Calculated properties

Calculations on Si2N2O (Cmc21) (-4.5% biaxial strain in the (010) plane) with optB88-vdW yield a calculated direct band gap of 5.805 eV.